Formula  Space group  System  Method  Result
CdTcO4Cl  C2/m  -  DFT-r2SCAN  electron effective mass me* along the b direction 2.3 m0; conduction-band effective mass at 6° from [101] 6.4 m0; effective mass of electrons in the [10−1] direction 16 m0
CaO6SnW  P-31c  119Sn Mössbauer spectroscopy  DFT-r2SCAN  Sn IS vs. CaSnO3 or SnO2 0.12 mm/s; ΔEQ(Sn) -0.27 mm/s; Sn-site Vzz 3.20 ×10²¹ V/m²; EFG asymmetry parameter η at the Sn site 0.00
FePt4Si3Y2  P-4m2  -  DFT-r2SCAN  magnitude of the spin contribution to the iron magnetic moment in the presence of SOC 3.04 Bohr magnetons
KNaReCl6  P-31c  -  r²SCAN+rVV10  K-site Vzz -0.29 ×10²¹ V/m²; EFG asymmetry parameter η at the K site 0.01; K quadrupolar coupling constant CQ (absolute value) 0.423 MHz; highest K NQR frequency 0.211 MHz; Na-site Vzz 0.39 ×10²¹ V/m²; EFG asymmetry parameter η at the Na site 0.01
Br6Cs2GdLi  Fm-3m  -  r²SCAN+rVV10  highest Br NQR frequency 33.0 MHz
CsPbNpCl6  Imma  237Np Mössbauer spectrum  DFT-r2SCAN  Np IS vs. NpAl2 30 mm/s
SrAg5Ge2  Immm  -  DFT-r2SCAN  Ge quadrupolar coupling constant CQ (absolute value) 22.3 MHz; highest Ge NQR frequency 3.66 MHz
NbNi2Si2  I4/mmm  -  DFT-r2SCAN  shear modulus of elasticity 91.8 GPa; tensile modulus 240 GPa; Poisson's ratio 0.31; calculated density 6.94 g/cm3; hydrostatic bulk modulus 208 GPa; universal elastic anisotropy index 0.27
GaPt2Sc4Zn  R-3m  -  DFT-r2SCAN  compression modulus 116 GPa
Ba3Hg2Rh2  C2/m  -  DFT-r2SCAN  volume per atom 32.0 Å³ per atom
Ag3Ba4Pt  Pmm2  -  DFT-r2SCAN  heat of formation -0.41 eV per atom
F10MgTe2  Ibam  -  r²SCAN+rVV10  energy above the convex hull 55 meV atom⁻¹; cohesive energy (E_coh) 3.79 eV per atom; calculated density 4.44 g/cm3; ΔEf with SOC -2.574 eV per atom
As2BaGa2  P2/m  -  r²SCAN+rVV10 shifted to the HSE06 gap  refractive index at 589 nm for light polarized at 20° to a 4.23; refractive index along the b axis at 589 nm 4.42; principal refractive index at 589 nm (axis inclined 13° to c) 4.55
Au4Cu8Ge  Pmm2  -  DFT-r2SCAN  average Cu Bader charge 0.20 e; average Au Bader charge -0.43 e; average Ge Bader charge 0.09 e
hafnium diantimonide (HfSb2)  P4/nmm  -  DFT-r2SCAN  mean Hf Bader volume 15.9 Å³; mean Sb Bader volume 28.3 Å³
C16H15FN2Pd  C2/c  -  r²SCAN+rVV10  calculated bandgap 2.70 eV